Compound; Space group; Method; Result
Na2HfTe3; C2/m; r2SCAN+rVV10; "electron density of states mass 1.5 m_e; effective density of conduction states at 300 K 4.4e+19 per cm³; distance to the next conduction band 0.08 eV; hole mass 0.47 m_e; hole density of states mass 0.68 m_e; effective density of valence states at 300 K 1.4e+19 per cm³"
CsLiNpTe3; Cmcm; r2SCAN+rVV10; "electron density of states mass 11 m_e; effective density of conduction states at 300 K 9.6e+20 per cm³; distance to the next conduction band of its spin 0.00 eV; hole mass 2.2 m_e; hole density of states mass 3.2 m_e; effective density of valence states at 300 K 1.5e+20 per cm³"
CsKNaBi; P-3m1; r2SCAN+rVV10; "electron density of states mass 0.13 m_e; effective density of conduction states at 300 K 1.2e+18 per cm³; distance to the next conduction band 1.66 eV; hole mass 2.3 m_e; hole density of states mass 3.6 m_e; effective density of valence states at 300 K 1.7e+20 per cm³"
TlMgUBr6; P-31c; r2SCAN+U; "electron density of states mass 0.83 m_e; effective density of conduction states at 300 K 1.9e+19 per cm³; distance to the next conduction band of its spin 0.00 eV; distance to the conduction bottom of the other spin 0.31 eV; hole density of states mass 30 m_e; effective density of valence states at 300 K 4.1e+21 per cm³"
C15H10Cl2N2O2; P-1; r2SCAN+rVV10; "electron density of states mass 6.3 m_e; effective density of conduction states at 300 K 4e+20 per cm³; distance to the next conduction band 0.00 eV; hole mass 3.7 m_e; hole density of states mass 7.5 m_e; effective density of valence states at 300 K 5.2e+20 per cm³"
LuTa3O9; P2_1/m; DFT (r2SCAN); "electron density of states mass 1.5 m_e; effective density of conduction states at 300 K 4.5e+19 per cm³; distance to the next conduction band 0.11 eV; hole mass 2.7 m_e; hole density of states mass 6.2 m_e; effective density of valence states at 300 K 3.9e+20 per cm³"
RbNa2AcBr6; R3; r2SCAN+rVV10; "electron density of states mass 0.37 m_e; effective density of conduction states at 300 K 5.7e+18 per cm³; distance to the next conduction band 0.53 eV; hole mass 8.6 m_e; hole density of states mass 15 m_e; effective density of valence states at 300 K 1.5e+21 per cm³"
LaBeThN3; P21/m; DFT (r2SCAN); "electron density of states mass 0.66 m_e; effective density of conduction states at 300 K 1.3e+19 per cm³; distance to the next conduction band 1.01 eV; hole mass 0.94 m_e; hole density of states mass 2.2 m_e; effective density of valence states at 300 K 8.2e+19 per cm³"
HgCdAt4; P-4m2; r2SCAN+rVV10; "electron density of states mass 0.14 m_e; effective density of conduction states at 300 K 1.4e+18 per cm³; distance to the next conduction band 1.69 eV; hole mass 0.98 m_e; hole density of states mass 2.0 m_e; effective density of valence states at 300 K 7e+19 per cm³"
KGeH2F8; P-1; DFT (r2SCAN); "electron density of states mass 11 m_e; effective density of conduction states at 300 K 9.4e+20 per cm³; hole mass 40 m_e; hole density of states mass 20 m_e; effective density of valence states at 300 K 2.3e+21 per cm³; distance to the next valence band of its spin 0.10 eV"
Cs3YU2Te6; C2/m; r2SCAN+rVV10; "electron density of states mass 0.68 m_e; effective density of conduction states at 300 K 1.4e+19 per cm³; distance to the next conduction band of its spin 0.27 eV; distance to the conduction bottom of the other spin 0.26 eV; hole mass 7.6 m_e; hole density of states mass 9.0 m_e"
Cs2Sr(N3)4; Cmcm; DFT (r2SCAN); "electron density of states mass 4.0 m_e; effective density of conduction states at 300 K 2e+20 per cm³; distance to the next conduction band 0.11 eV; hole mass 17 m_e; hole density of states mass 11 m_e; effective density of valence states at 300 K 8.6e+20 per cm³"
K2CdNpS4; P2/m; r2SCAN+rVV10; "electron density of states mass 10 m_e; effective density of conduction states at 300 K 8.2e+20 per cm³; distance to the next conduction band of its spin 0.05 eV; hole mass 1.7 m_e; hole density of states mass 2.5 m_e; effective density of valence states at 300 K 1e+20 per cm³"
PdIBr; P21/c; r2SCAN+rVV10; "electron density of states mass 2.9 m_e; effective density of conduction states at 300 K 1.2e+20 per cm³; distance to the next conduction band 0.00 eV; hole mass 0.91 m_e; hole density of states mass 1.4 m_e; effective density of valence states at 300 K 4.2e+19 per cm³"
RbPaV2O8; P-3m1; DFT (r2SCAN); "electron density of states mass 4.2 m_e; effective density of conduction states at 300 K 2.2e+20 per cm³; distance to the next conduction band 0.00 eV; hole mass 2.6 m_e; hole density of states mass 8.3 m_e; effective density of valence states at 300 K 6e+20 per cm³"
cinnabar (HgS); P3221; r2SCAN+rVV10; "electron density of states mass 0.59 m_e; effective density of conduction states at 300 K 1.1e+19 per cm³; distance to the next conduction band 1.89 eV; hole mass 1.7 m_e; hole density of states mass 4.5 m_e; effective density of valence states at 300 K 2.4e+20 per cm³"
Ca2CoWO6; P2_1/c; r2SCAN+U; "electron density of states mass 9.8 m_e; effective density of conduction states at 300 K 7.7e+20 per cm³; distance to the next conduction band of its spin 0.00 eV; hole mass 5.3 m_e; hole density of states mass 9.8 m_e; effective density of valence states at 300 K 7.6e+20 per cm³"
Cu2Ta4O11; C2/c; DFT (r2SCAN); "electron density of states mass 2.1 m_e; effective density of conduction states at 300 K 7.6e+19 per cm³; distance to the next conduction band 0.09 eV; hole mass 1.5 m_e; hole density of states mass 1.5 m_e; effective density of valence states at 300 K 4.6e+19 per cm³"
Rb2MnSe2; Ibam; r2SCAN+rVV10; "electron density of states mass 0.35 m_e; effective density of conduction states at 300 K 5.1e+18 per cm³; distance to the next conduction band of its spin 0.53 eV; hole mass 7.2 m_e; hole density of states mass 9.9 m_e; effective density of valence states at 300 K 7.8e+20 per cm³"
HgTi(AsO4)2; C2/m; DFT (r2SCAN); "electron density of states mass 3.3 m_e; effective density of conduction states at 300 K 1.5e+20 per cm³; distance to the next conduction band 0.37 eV; hole mass 2.3 m_e; hole density of states mass 2.4 m_e; effective density of valence states at 300 K 9.5e+19 per cm³"
PdV2O6; C2/m; DFT (r2SCAN); "electron density of states mass 2.7 m_e; effective density of conduction states at 300 K 1.1e+20 per cm³; distance to the next conduction band 1.04 eV; hole mass 4.4 m_e; hole density of states mass 7.8 m_e; effective density of valence states at 300 K 5.4e+20 per cm³"
K3AgGe4; Pmmn; DFT (r2SCAN); "electron density of states mass 0.92 m_e; effective density of conduction states at 300 K 2.2e+19 per cm³; distance to the next conduction band 0.00 eV; hole mass 0.42 m_e; hole density of states mass 1.8 m_e; effective density of valence states at 300 K 6.1e+19 per cm³"
BiNbF10; P-1; r2SCAN+rVV10; "electron density of states mass 1.9 m_e; effective density of conduction states at 300 K 6.6e+19 per cm³; distance to the next conduction band 0.23 eV; hole mass 7.5 m_e; hole density of states mass 8.9 m_e; effective density of valence states at 300 K 6.7e+20 per cm³"
La2O2Se; P6_3/mmc; DFT (r2SCAN); "electron density of states mass 1.9 m_e; effective density of conduction states at 300 K 6.4e+19 per cm³; distance to the next conduction band 0.15 eV; hole mass 1.4 m_e; hole density of states mass 2.4 m_e; effective density of valence states at 300 K 9.4e+19 per cm³"
RbLiPb2Cl6; R3; r2SCAN+rVV10; "electron density of states mass 3.3 m_e; effective density of conduction states at 300 K 1.5e+20 per cm³; distance to the next conduction band 0.13 eV; hole mass 0.87 m_e; hole density of states mass 0.83 m_e; effective density of valence states at 300 K 1.9e+19 per cm³"
Na2Sn2Ge2O7; P-3; DFT (r2SCAN); "electron density of states mass 0.88 m_e; effective density of conduction states at 300 K 2.1e+19 per cm³; distance to the next conduction band 2.31 eV; hole mass 0.98 m_e; hole density of states mass 0.95 m_e; effective density of valence states at 300 K 2.3e+19 per cm³"
Li3Mn2CrO6; C2/m; r2SCAN+U; "electron density of states mass 4.3 m_e; effective density of conduction states at 300 K 2.2e+20 per cm³; distance to the next conduction band of its spin 0.23 eV; hole mass 2.1 m_e; hole density of states mass 3.7 m_e; effective density of valence states at 300 K 1.8e+20 per cm³"
Pa2IBr8; C2/m; r2SCAN+rVV10; "electron density of states mass 5.3 m_e; effective density of conduction states at 300 K 3.1e+20 per cm³; distance to the next conduction band of its spin 0.18 eV; distance to the conduction bottom of the other spin 0.49 eV; hole mass 25 m_e; hole density of states mass 10 m_e"
Ac2CuSnO6; C2/m; DFT (r2SCAN); "electron density of states mass 14 m_e; effective density of conduction states at 300 K 1.3e+21 per cm³; distance to the next conduction band of its spin 1.99 eV; hole mass 1.8 m_e; hole density of states mass 1.9 m_e; effective density of valence states at 300 K 6.3e+19 per cm³"
Na3MgIr2O6; C2/m; DFT (r2SCAN); "electron density of states mass 16 m_e; effective density of conduction states at 300 K 1.6e+21 per cm³; distance to the next conduction band of its spin 1.79 eV; hole mass 13 m_e; hole density of states mass 20 m_e; effective density of valence states at 300 K 2.2e+21 per cm³"
K3AgSe2; R-3c; r2SCAN+rVV10; "electron density of states mass 0.40 m_e; effective density of conduction states at 300 K 6.3e+18 per cm³; distance to the next conduction band 1.12 eV; hole mass 5.1 m_e; hole density of states mass 10 m_e; effective density of valence states at 300 K 7.9e+20 per cm³"
Rb4MgPu3O12; Im-3m; DFT (r2SCAN); "electron density of states mass 8.5 m_e; effective density of conduction states at 300 K 6.2e+20 per cm³; distance to the next conduction band of its spin 0.00 eV; distance to the conduction bottom of the other spin 1.12 eV; hole mass 1.3 m_e; hole density of states mass 1.2 m_e"